Computed values

1. NaFeBr₄ (space group #112): HSE06 calculated band gap 3.2 eV
2. CrRhGa₂ (space group #225): r²SCAN calculated band gap 0.0 eV
3. C₆H₈N₂O₂ (space group #2): HSE06 calculated band gap 4.5 eV
4. Ti3NbO8 (space group P2/m): HSE06 calculated band gap 0.0 eV
5. BaYb₂CoO₅ (space group #62): HSE06 calculated band gap 3.3 eV
6. Sr2GeS4 (space group Ama2): r2SCAN+rVV10 calculated band gap 3.0 eV
7. FrZnF3 (space group Pm-3m): HSE06 calculated band gap 5.5 eV
8. Ho₂Al (space group #62): r²SCAN (remark: 4f levels left out) calculated band gap 0.0 eV
9. LiTb₂FeO₆ (space group #148): HSE06 (remark: 4f levels left out) calculated band gap 2.6 eV
10. CaAu₅Ga₂ (space group #71): r²SCAN calculated band gap 0.0 eV
11. TlCu₂AlTe₄ (space group #121): r2SCAN+rVV10 calculated band gap 0.0 eV
12. Na₂LiIrCl₆ (space group #146): HSE06 calculated band gap 3.9 eV
13. CeCuSn (space group #186): HSE06 calculated band gap 0.0 eV
14. K₂HgSnS₄ (space group #5): r2SCAN+rVV10 calculated band gap 2.1 eV
15. Ti2Mn3Ge (space group P63/mmc): r²SCAN calculated band gap 0.0 eV
16. La3Al5O12 (space group Ia-3d): r²SCAN calculated band gap 4.1 eV
17. Ni6Pt5Ge (space group Immm): r²SCAN calculated band gap 0.0 eV
18. Ca₃LaAl₈ (space group #160): r²SCAN calculated band gap 0.0 eV
19. SiO2 (space group Imma): HSE06 calculated band gap 7.3 eV [experimental value: SiO2 (quartz, P3121): band gap = 9.0 eV (approximate)]
20. AgZnSb (space group Aem2): HSE06 calculated band gap 0.0 eV
21. CeY₄N₅ (space group #87): HSE06 calculated band gap 0.0 eV
22. Sr3CdIrO6 (space group R-3c): HSE06 calculated band gap 1.3 eV
23. Mg₃Rh₂Si₃ (space group #62): r²SCAN calculated band gap 0.0 eV
24. CsNaRhCl₆ (space group #149): r2SCAN+rVV10 calculated band gap 0.1 eV
25. CeNb6Cl18 (space group R-3): r2SCAN+U calculated band gap 0.3 eV
26. TiAuZn (space group #194): r²SCAN calculated band gap 0.0 eV
27. Ca2CrZrO6 (space group P21/c): HSE06 calculated band gap 2.3 eV
28. ordered Cs₁.₅Rb₀.₅TeO₄ (space group #164): HSE06 calculated band gap 4.9 eV
29. KHgRuBr₆ (space group #149): HSE06 calculated band gap 1.7 eV
30. Nb3WRe (space group Cmcm): r²SCAN calculated band gap 0.0 eV
31. Hf₂TiSe₆ (space group #12): HSE06 calculated band gap 0.6 eV
32. Rb₂Pm₂HfTe₆ (space group #12): HSE06 (remark: 4f levels left out) calculated band gap 1.5 eV